DFT results

Q: What does r2SCAN give for Ta2MoN3 (space group P-6m2)?
A: The cell parameter a is 2.924 Å and the length of lattice vector c is 8.560 Å.

Task: estimate the LC-ωPBE result for MgVO3 (space group Cmcm) (remark: doubtful).
Answer: calculated widest band gap in the vicinity of the Fermi level 10.00 eV